Calculated properties

the Sc₃Ru₂Cu(110) surface (P4/mmm) (6.8 Å thick) was studied in r2SCAN-L, where its vacuum work function equals 4.03 eV. Within r2SCAN, the CoPtNi₂(100) surface (I4/mmm) (5.4 Å thick) is found to have a vacuum work function of 4.90 eV. The (110) surface of IrPdCuGa (F-43m) (6.3 Å film) was studied in PBEsol, where its vacuum work function equals 5.09 eV. the Nb₃Ag₂(110) surface (I4/mmm) (7.1 Å thick) was studied in WC, where its vacuum work function equals 4.28 eV. Within PBEsol, the Y₃C(112̄0) surface (R3̄m) (3.5 Å thick) is found to have a vacuum work function of 2.61 eV. the MoNiP(110) surface (Pnma) (9.2 Å thick) was studied in r2SCAN, where its vacuum work function equals 4.49 eV. the TiCoAl₄(010) surface (Amm2) (3.9 Å thick) was studied in r2SCAN, where its vacuum work function equals 4.35 eV. the AgCu₂Al(110) surface (P4mm) (10.9 Å thick) was studied in LDA, where its vacuum work function equals 4.92 eV. Within HSE06, the CaMgNi₂In₄(010) surface (Amm2) (10.5 Å thick) is found to have a vacuum work function of 3.91 eV. A neutral Sb vacancy in a sheet of Cu2Sb2Se5 (36-atom cell) was studied in HISS (remark: doubtful), where its vacuum work function equals 6.11 eV. Within MVS, the RhPt₈Pd₂(100) surface (C2/m) (6.8 Å thick) is found to have a vacuum work function of 4.80 eV. the CoAu₃Al₆(112̄0) surface (P3m1) (6.3 Å thick) was studied in LDA, where its vacuum work function equals 4.83 eV. the IrPtGe₂(010) surface (P2₁/m) (3.7 Å thick) was studied in HISS, where its vacuum work function equals 4.96 eV. the Sc₄Au₃Ge(101̄0) surface (R3̄m) (5.5 Å thick) was studied in r2SCAN+SOC, where its vacuum work function equals 3.58 eV. The (10-10) surface of YGa3Al2 (P-3m1) (15.7 Å film) was studied in LDA, where its vacuum work function equals 4.34 eV. the Mn₂NiAl₃(110) surface (P4/mmm) (7.8 Å thick) was studied in r2SCAN, where its vacuum work function equals 4.56 eV. the AgCuO₂(010) surface (P2₁/c) (4.9 Å thick) was studied in r2SCAN+D4+SOC, where its vacuum work function equals 5.15 eV. Within LDA, a film, in (0001) orientation, of Pt₂Au (parent-cubic {111} orientation, thickness of about 14 Å, with replacement of the outermost platinum by iridium) is found to have a vacuum work function of 6.20 eV. Within LDA, the (110) surface of MgScRhZn (F-43m) (4.5 Å film) is found to have a vacuum work function of 2.78 eV. Within r2SCAN+SOC, the TaPd₂Cu(110) surface (P4/mmm) (6.0 Å thick) is found to have a vacuum work function of 4.61 eV. Within PBEsol, the Pd₂AgSn₄(101̄1) surface (R3̄m) (11.2 Å thick) is found to have a vacuum work function of 4.35 eV. Within EV93, the BaScSn(100) surface (P4/nmm) (12.4 Å thick) is found to have a vacuum work function of 2.68 eV. Within LDA, the Y₄N₃(112̄0) surface (R3̄m) (8.6 Å thick) is found to have a vacuum work function of 2.96 eV. Within r2SCAN, a (100) film of LaAuGaAl2 (about 9 Å thick ({100} on the underlying tetragonal axes), with In for the outermost Al) is found to have a vacuum work function of 4.03 eV.